Calculated properties

| Formula | System | Theory | Remark | Result |
|---|---|---|---|---|
| ferroelectric orthorhombic hafnium(IV) oxide | O_i–O_i, lowest-energy configuration for each charge state | DFT-r2SCAN | not checked against measurements | E(0/2-) - E_VBM 1.44 eV; linear pressure coefficient of ε(0/-2) − E_VBM 5 meV/GPa; pressure derivative of the (0/-2) level depth below the conduction-band minimum 6 meV/GPa |
| Si(100) 2×1 with both atoms of every dimer bearing one H | etch step H2O2(g) → H2O (near the surface, with no covalent bond to it) + O (on the site's own Si and its neighbour Si), with the surface's Si-Si (the named bond) parted (the first reaction of H2O2 near the Si-Si dimer bond of (*O)(*Si)(*SiH)SiH; O inserted in one of its back bonds), periodic surface cell, 1.18 nm² in area | HSE06-D3(BJ)//r2SCAN+rVV10 | r2SCAN+rVV10 missed its lab check on barriers; another bond may react more easily | activation energy from the adsorbed state 0.90 eV; ΔE_TS (relative to the separated reactants) 0.59 eV; reverse barrier 6.24 eV; overall activation energy, taken as the largest climb from any state to a later one 0.90 eV |